First-principles data

crystal; space group; case; theory; surface formation energy [J m⁻²]
Cs3KGe(1 0 0) surface; #217; -; DFT (r2SCAN); 0.08
LiCuIn2Te4; I-4; (100) surface; DFT (r2SCAN); 0.59
BaCuO2(O2); #2; (0 0 1) slab; r2SCAN+U; 0.33
NF3; P213; (310) surface; r2SCAN+rVV10; 0.08